{"formula": "SrIrZn2", "sg": "Cm", "xc": "DFT (r2SCAN)", "DOS near EF (about ±0.4 eV) [states/eV per atom]": 0.462}